DFT results

formula & space group & case & experiment & theory & remark & result \\
\hline
InAl$_{2}$As$_{2}$Sb & I$\bar{4}$m2 & Ge$_{\mathrm{As}}$, sublattice concentration 1/10 & - & revTPSS & - & theoretical largest gap near E$_{F}$ 0.820 eV; theoretical E$_{gap}$ (HOMO-LUMO) 0.000 eV \\
Co & - & (0001)-cut slab, ca. 10 Å thick, outermost cobalt exchanged for rhodium & - & MS1 & - & net magnetic moment μ 1.09 μB per atom \\
bromellite (BeO) & - & - & band gap = 10.4 eV & evGW0@r²SCAN & - & theoretical largest gap near E$_{F}$ 10.81 eV; theoretical E$_{gap}$ (HOMO-LUMO) 10.81 eV \\
GeSi5 & P2/c & (001) surface, 12.3 Å film, hydrogen-capped & - & DFT-PBEsol & - & E$_{vac}$ − E$_{VBM}$ 4.99 eV \\
Ruddlesden-Popper Ba$_{2}$ZrO$_{4}$ & I4/mmm & Hf$_{\mathrm{Ba}}$, sublattice concentration 1/10 & - & HLE17 & doubtful: the moment doesn't fit the electron count, so bands are partly filled on this k-mesh & cell spin magnetic moment 0.889 Bohr magnetons; highest spin magnetic moment among all atomic sites 0.240 Bohr magnetons \\
Co$_{2}$V$_{2}$O$_{7}$ (010) & C2/m & d$_{slab}$ = 4.2 Å & - & r²SCAN+rVV10 & - & net magnetic moment μ 0.55 μB per atom \\
CoPdPt$_{2}$Cu$_{10}$ & Pm & - & - & EAM (force field) & - & Voigt–Reuss–Hill shear modulus 39.45 GPa; Young's modulus E in the Hill approximation 107.8 GPa; max. Γ phonon freq. (computed cell) 269.9 1/cm; energy of mixing ΔE$_{mix}$ (reference states: CoPtCu$_{5}$ and PdPtCu$_{5}$, both in space group R3m) -0.835 meV atom⁻¹; ν (Hill average) 0.367; polycrystalline longitudinal elastic wave velocity v$_{l}$ 4.049 km s⁻¹ \\
Sr$_{2}$Cu$_{4}$Ga$_{3}$Sn & P$\bar{4}$m2 & Pd$_{\mathrm{Cu}}$ (site 3 of 3), 25% Pd doping & - & DFT (r2SCAN) & - & N(E) within ~0.4 eV of E$_{F}$ 0.439 states/eV per atom \\
RbAgS$_{3}$ & - & (001)-cut slab, approximately 10 Å thick, indexed in the unit cell of the ordered structure & - & DFT-PBEsol & - & theoretical band gap 1.36 eV \\
Nb6Mo5Ge & Immm & (001) surface, 13.5 Å film & - & PET-OMat-S (machine-learned potential) & - & surface formation energy 2.68 J/m^2 \\
BaTlSb (11$\bar{2}$0) & P6$_{3}$mc & d$_{slab}$ = 9.7 Å & - & DFT-PBEsol & - & surface formation energy 0.47 J/m^2 \\
MgZr$_{6}$N & P$\bar{1}$ & Zr$_{\mathrm{i}}^{0}$, 24 atoms/cell & - & MS-PBEl & - & N(E) within ~0.4 eV of E$_{F}$ 0.942 states/eV per atom \\
CaPt$_{4}$Ag & F$\bar{4}$3m & V$_{\mathrm{Pt}}^{0}$, 24 atoms/cell & - & DFT (r2SCAN) & - & mean radial displacement of the defect's first coordination shell (positive outward) 0.013 angstrom; greatest distance moved by any host atom 0.068 angstrom \\
LiSbF$_{6}$ & R$\bar{3}$ & Hg$_{\mathrm{Li}}$, sublattice concentration 1/4 & - & DFT (r2SCAN) & - & cell spin magnetic moment 1 Bohr magnetons; highest spin magnetic moment among all atomic sites 0.379 Bohr magnetons \\
Y$_{2}$IrSi$_{2}$ & C2/m & Rh$_{\mathrm{Ir}}$, sublattice concentration 1/6 & - & r²SCAN+rVV10 & - & ΔE$_{sub}$ -0.01 eV \\
Y$_{3}$Ag$_{2}$Al & P$\bar{3}$m1 & Y$_{\mathrm{Al}}^{0}$, 36 atoms/cell & - & hybrid DFT (HSE06) & - & N(E) within ~0.4 eV of E$_{F}$ 0.635 states/eV per atom \\
L12 ScAl$_{3}$ & - & V$_{\mathrm{Al}}^{0}$, supercell size: 32 atoms, chemical potential limit: Sc-rich & - & rSCAN & doubtful: it includes the strain energy of another functional's geometry & defect formation enthalpy ΔH$_{f}$ 0.90 eV \\
ScIn$_{2}$N$_{3}$ & P$\bar{3}$m1 & - & - & HISS & - & electron effective mass 0.21 m_e \\
Hf$_{2}$ZrSe$_{4}$Te$_{2}$ & Cm & two-dimensional structure, number of layers: 1 & - & r²SCAN+D3(BJ) & - & E$_{vac}$ − E$_{VBM}$ 5.16 eV \\
FeCo$_{4}$Pd$_{2}$Pt$_{3}$ & Pmm2 & - & - & PET-OMat-S (machine-learned potential) & - & cell volume per atom 13.5 Å³/atom \\
Heusler MnCo$_{2}$Si & - & Cd$_{\mathrm{Mn}}$, 25% Cd doping & - & hybrid DFT (HSE06) & - & N(E) within ~0.4 eV of E$_{F}$ 0.303 states/eV per atom; spin polarisation of the electronic states near the Fermi level 0.33 %; cell spin magnetic moment 20.76 Bohr magnetons; highest spin magnetic moment among all atomic sites 3.736 Bohr magnetons \\
Sr$_{2}$AlNbO$_{6}$ & Fm$\bar{3}$m & Ir$_{\mathrm{Al}}$, sublattice concentration 1/4 & - & TM & doubtful: it includes the strain energy of another functional's geometry & ΔE$_{sub}$ 6.94 eV \\
LaFe$_{2}$Ga$_{9}$ & P6/mmm & V$_{\mathrm{Ga}}^{0}$ (10-fold site), 24-atom host supercell, chemical potentials taken from the elemental phases & - & WC & doubtful: it includes the strain energy of another functional's geometry & defect formation enthalpy ΔH$_{f}$ 1.60 eV \\
ordered InTe$_{0.5}$Se$_{0.5}$ (11$\bar{2}$0) & R$\bar{3}$m & d$_{slab}$ = 8.5 Å & - & DFT (r2SCAN) & - & N(E) within ~0.2 eV of E$_{F}$ 0.174 states/eV per atom \\